In₇P₃As₄ in R3m, Vac_P× center (site 1 of 3), simulation box of 42 atoms / DFT-r2SCAN / calculated gap between the highest occupied and lowest unoccupied levels: 0.000 eV
HgB₂SnO₆ in R3̄ / DFT-PBEsol / CBM effective mass: 0.41 m_e
Ba₂AgZn₃ in Fmmm, Cd_Ag center, substituted fraction x = 1/4 / DFT-r2SCAN / average DOS within approximately ±0.4 eV of the Fermi level: 0.710 states/eV per atom
Sr2PtH6 in Cmce, (110) surface, 7.7 Å film / optB88-vdW / electron affinity χ: 1.67 eV